The (100) surface plane of Y-Zr-Bi compound YZrBi (space group P4/nmm, tetragonal) (6.5 Å film) was studied in N12, where its work function Φ equals 3.34 eV. The (10-10) surface plane of rubidium lithium rhodium bromide Rb2LiRhBr6 (space group P-3m1, trigonal) (18.9 Å film) was studied in HSE12s+SOC, where its CBM depth below vacuum equals 3.27 eV. Within r2SCAN meta-GGA, Cd6OS5 (space group R3, rhombohedral) is found to have a CBM effective mass of 0.14 m_0. C2N3Zr5 (space group I4/mmm, tetragonal) was studied in r2SCAN meta-GGA, where its formation enthalpy equals -1.62 eV per atom. Within r2SCAN meta-GGA, ordered CdS0.8Te0.2 (space group I-4m2, tetragonal) is found to have a V/N of 27.2 Å³/atom. A neutral In self-interstitial in Ag-In-Ga compound Ag9In2Ga (space group P4/mmm, tetragonal) (24-atom cell) was studied in HISS (remark: doubtful), where its electronic density of states near the Fermi level (within about 0.4 eV) equals 0.220 states/eV per atom. Within DFT (PBEsol), the CGe3(11-20) surface (space group R-3m, rhombohedral) (7.3 Å film) is found to have an electronic density of states near the Fermi level (within about 0.2 eV) of 0.444 states/eV per atom. Within r2SCAN meta-GGA, the (101) surface of NaAlH4 (space group I41/a) (13.5 Å film) is found to have a valence band maximum below the vacuum level of 5.93 eV.